First-principles data

SOGGA run on Ta3Cu (space group P4/mmm) (remark: without LO-TO splitting) finished: top zone-centre optical mode = 186 1/cm
DFT-PBEsol run on SrCd4 (space group I4/mmm), on the lattice of SrIn4 finished: DOS within ~0.2 eV of EF = 0.599 states/eV per atom
DFT (r2SCAN) run on CoPdCu2N (space group P4/mmm, #123), ε_biax = -1.5% in the (001) plane (remark: doubtful: the cells may be in different spin or electronic states, so their differences needn't come from the stated change) finished: strain energy = -6.942 meV atom⁻¹
GAM run on ZnHfN2 (space group R-3m) finished: E_f = -0.35 eV per atom
HSE06+D3 run on HfMo2O8 (space group P-3m1, #164), ε_biax = -1.2% in the (0001) plane finished: a = 5.755 Å, mass per unit volume = 4.612 g cm⁻³, mean nearest-neighbour distance = 1.767 Å, distance from molybdenum to the closest atom in its first coordination shell = 1.689 Å, longest Mo–X distance (X = first-shell neighbor) = 1.772 Å
BEEF-vdW run on CuNbVO6 (space group P1, #1) finished: max. atomic spin moment ms = 0.580 μB
DFT (r2SCAN) run on FeNiP (space group P-62m, #189), strained +5.4% in shear between [11-20] and [0001] finished: lowest optical-branch frequency at the BZ center (negative for an imaginary mode) = 117.8 1/cm
DFT (r2SCAN) run on Ti2ZnN MAX phase, +1.2% [1-100] uniaxial strain finished: unit-cell edge length c = 13.28 Å, mass per unit volume = 5.550 g cm⁻³, mean nearest-neighbour distance = 2.251 Å, distance from nitrogen to the closest atom in its first coordination shell = 2.066 Å, longest N–X distance (X = first-shell neighbor) = 2.081 Å, average transverse strain = -0.246 %
SCAN+rVV10 run on CaRu2S4O2 (space group C2, #5) finished: E_f = -0.94 eV per atom
WC run on Cr2InGaO6 (space group Pm) finished: total magnetic moment per atom = 0.60 Bohr magnetons per atom
DFT-PBEsol run on BaTa2O6 (space group P4/mmm, #123) finished: E_f = -3.07 eV per atom
optB86b-vdW run on Ba4N2HCl (space group R-3m, #166) (remark: doubtful: it includes the strain energy of another functional's geometry) finished: E_f = -1.13 eV per atom
hybrid DFT (HSE06) run on MgZrTeO6 (space group P312, #149), ε_biax = +1% in the (11-20) plane finished: a = 5.288 Å, unit-cell edge length c = 4.578 Å, mass per unit volume = 5.123 g cm⁻³, mean nearest-neighbour distance = 1.973 Å, distance from magnesium to the closest atom in its first coordination shell = 2.198 Å, longest Mg–X distance (X = first-shell neighbor) = 2.264 Å
SevenNet-0 (machine-learned potential) run on MoSi2C3 (space group Imm2, #44) finished: bulk modulus B0 = 196 GPa
hybrid DFT (HSE06) run on Sc2S (space group P4/nmm, #129), ε_biax = +1.5% in the (100) plane (remark: without LO-TO splitting) finished: top zone-centre optical mode = 341 1/cm
CAM-B3LYP run on Rb4AuI3 (space group Cmmm, #65), at 4 gigapascals finished: theoretical minimum direct band gap = 6.729 eV
DFT-PBEsol run on Ca3Sc2O6 (space group I4/mmm, #139), constrained to the Ca3Al2O6 lattice finished: static dielectric constant κ = 69.5
PET-OMat-S (machine-learned potential) run on AgCuF6 (space group P312), +1.2% shear strain between [11-20] and [1-100] (remark: without LO-TO splitting) finished: top zone-centre optical mode = 475 1/cm
GW (G0W0 from r2SCAN) run on Pb3Ge3S2Se2Te2 (space group Cm, #8) finished: theoretical E_gap = 0.94 eV
SevenNet-0 (machine-learned potential) run on HfZrMoZn (space group P4mm, #99) finished: E_f = -0.22 eV per atom
DFT (LDA) run on Ti3Ga (space group I4/mmm, #139) finished: theoretical E_gap = 0.00 eV
rev-vdW-DF2 run on NbW2Mo (space group Fm-3m) finished: lowest optical-branch frequency at the BZ center (negative for an imaginary mode) = 162.6 1/cm
r2SCAN+SOC run on MgGaTlSe2Te2 (space group C2, #5) finished: theoretical E_gap = 0.75 eV
DFT (LDA) run on Pb4S3Se (space group Pmmm) finished: bulk modulus B0 = 66 GPa